Computed values

With LAK, we obtain for a neutral Ra vacancy (V_{Ra}) in Ra₂MnF₆ in #164 (27-atom cell, μ_i = μ_i(pure element)) (remark: doubtful: it includes the strain energy of another functional's geometry) a defect formation enthalpy ΔH_f of 7.01 eV.
Calculations on a neutral P-on-As antisite (P_{As}) in AlB₂PAs₂ in #44 (30-atom cell, μ_i = μ_i(pure element)) with PET-OMat-S+D3(BJ) (machine-learned potential) yield a defect formation enthalpy ΔH_f of -0.53 eV.
Calculations on a neutral S vacancy (V_{S}) (site 1 of 4) in Hf₃PtS₄Se₄ in #8 (24-atom cell, μ_i = μ_i(pure element)) with LDA (remark: doubtful: it includes the strain energy of another functional's geometry) yield a defect formation enthalpy ΔH_f of 2.24 eV.
Calculations on a neutral Al vacancy in Ti3MoAl2 in P-3m1 (54-atom cell, from the pure elements) with r2SCAN yield a defect formation enthalpy ΔH_f of 2.90 eV.
Calculations on a neutral Ta vacancy (V_{Ta}) (6-fold site) in potassium tantalum oxide in #15 (40-atom cell, μ_i = μ_i(pure element)) with HSE06 (remark: doubtful: it includes the strain energy of another functional's geometry) yield a defect formation enthalpy ΔH_f of 13.19 eV.
Calculations on a neutral O vacancy (Vac_{O}) (site 2 of 4) in HfVSi₂O₇ in #5 (33-atom cell, μ_i = μ_i(pure element)) with HSE06 yield a defect formation enthalpy ΔH_f of 5.95 eV.
Calculations on a neutral N vacancy (next to 4 Hf and 2 W) in HfW3N2 in P4mm (24-atom cell, from the pure elements) with HSE06 (remark: doubtful: it includes the strain energy of another functional's geometry) yield a defect formation enthalpy ΔH_f of 3.24 eV.
Calculations on a neutral Ta vacancy (V_{Ta}) in TaRu₃ in #12 (Ta-rich limit, 32-atom supercell) with PBEsol yield a defect formation enthalpy ΔH_f of 4.56 eV.
Calculations on a neutral La-on-Rh antisite (La_{Rh}) (site 2 of 3) in La₂Rh₄AgSb₃ in #115 (30-atom cell, μ_i = μ_i(pure element)) with r2SCAN yield a defect formation enthalpy ΔH_f of 1.76 eV.
With SevenNet-l3i5 (machine-learned potential), we obtain for a neutral O vacancy (V_{O}) (3-fold site) in SiBi₃O₇ in #173 (44-atom cell, μ_i = μ_i(pure element)) a defect formation enthalpy ΔH_f of -0.61 eV.
With PBEsol, we obtain for a neutral Zn vacancy (V_{Zn}) (next to 12 Zn) in AgZn₄ in #139 (Ag-rich limit, 25-atom supercell) (remark: doubtful) a defect formation enthalpy ΔH_f of 0.44 eV.
Calculations on a neutral Mg vacancy (V_{Mg}) in MgTiNi₄ in #216 (24-atom cell, μ_i = μ_i(pure element)) with MS2 (remark: doubtful: it includes the strain energy of another functional's geometry) yield a defect formation enthalpy ΔH_f of 2.33 eV.